Simulation summary

| formula | case | theory | remark | estimated outward kinetic energy E$_k$ retained by the oxygen atom after ejection by a recoil of 8.658 eV [eV] |
|---|---|---|---|---|
| initially bare Ru(10-10), then modified (added O: 4.4 per nm²) | recoil ejection of O from the surface, kick along the outward normal to the O atom, which has 3 O-Ru bonds to the surface and is outermost, 0.92 nm² cell at 0 K | r²SCAN molecular dynamics | not checked against measurements | 2.46 |